| formula | method | result |
|---|---|---|
| InGaAs (In content 62.5%)/Al₀.₆₂₅Ga₀.₃₇₅As₀.₂₅Sb₀.₇₅ heterostructure grown on InP(001) | HSE06 + spin-orbit coupling | conduction band offset ΔEc (positive if lower in the first layer) 1.039 eV; valence band offset ΔEv (positive if lower in the second layer) -0.373 eV; theoretical band gap Eg of the first layer 0.536 eV; theoretical band gap Eg of the second layer 1.202 eV |
| β-(In₀.₁₂₅Ga₀.₈₇₅)₂O₃/β-(Al₀.₃₇₅Ga₀.₆₂₅)₂O₃ heterostructure grown on β-Ga₂O₃(001) | a dielectric-dependent hybrid + spin-orbit coupling | conduction band offset ΔEc (positive if lower in the first layer) 0.815 eV; theoretical band gap Eg of the first layer 4.863 eV; theoretical band gap Eg of the second layer 5.714 eV |